Computed values

## Hg2SnSe4 in P-42m
HSE06 results
calculated smallest valence-to-conduction band separation at the same k-point: 1.08 eV
crystal density: 6.65 g/cm3
lab value: Hg2SnSe4 (thiogallate (defect chalcopyrite), I-4): density = 7.13 g/cm³ (calculated from lattice parameters, X-ray)

## Li3NbS4 in P-43m
r²SCAN results
atomic volume: 21.7 A^3/atom